First-principles data

GeW2O7 (space group P-1)
functional: DFT-r2SCAN
density: 6.88 g/cm³
energy above competing phases: 53 meV/atom
cohesive energy: 6.06 eV/atom
states at Fermi level: 0.10 per eV per atom

Mg₃MoO₆ (space group R3, No. 146)
functional: DFT-r2SCAN
density: 4.20 g/cm³
energy above competing phases: 44 meV/atom
cohesive energy: 5.42 eV/atom

Co₅Al₂Te₃ (space group P6₃/mmc, No. 194)
functional: r2SCAN+rVV10
density: 7.75 g/cm³
energy above competing phases: 177 meV/atom
cohesive energy: 4.12 eV/atom
states at Fermi level: 0.49 per eV per atom

Ti₃Ru₂Os₂Sb₂ (space group R3̄m, No. 166)
functional: DFT-r2SCAN
density: 9.56 g/cm³
energy above competing phases: 110 meV/atom
cohesive energy: 5.88 eV/atom
states at Fermi level: 0.04 per eV per atom

V₂AuGe (space group I4/mmm, No. 139)
functional: DFT-r2SCAN
density: 10.24 g/cm³
energy above competing phases: 99 meV/atom
cohesive energy: 4.39 eV/atom
states at Fermi level: 0.39 per eV per atom

RuV₂O₅ (space group P1̄, No. 2)
functional: r2SCAN+U
density: 5.81 g/cm³
energy above competing phases: 18 meV/atom

Y3Fe4Rh2Ge2Si4 (space group I4/mmm)
functional: DFT-r2SCAN
density: 6.48 g/cm³
energy above competing phases: 17 meV/atom
cohesive energy: 5.29 eV/atom
states at Fermi level: 0.38 per eV per atom

PdRu₂O₄ (space group P1, No. 1)
functional: DFT-r2SCAN
density: 7.40 g/cm³
energy above competing phases: 281 meV/atom
cohesive energy: 4.75 eV/atom
states at Fermi level: 0.22 per eV per atom

LaSn3Si3 (space group P4/nmm)
functional: DFT-r2SCAN
density: 5.85 g/cm³
energy above competing phases: 246 meV/atom
cohesive energy: 4.03 eV/atom
states at Fermi level: 0.49 per eV per atom

Ra3SrSi2O8 (space group C2/c)
functional: DFT-r2SCAN
density: 6.67 g/cm³
cohesive energy: 5.91 eV/atom

Zn₂Sb₂O₅ (space group P2₁/c, No. 14), without spin polarization
functional: r2SCAN+U+rVV10
density: 5.47 g/cm³

Ta₃Te₅ (space group P2₁/m, No. 11)
functional: DFT-r2SCAN
density: 8.26 g/cm³
energy above competing phases: 41 meV/atom
cohesive energy: 4.78 eV/atom
states at Fermi level: 0.43 per eV per atom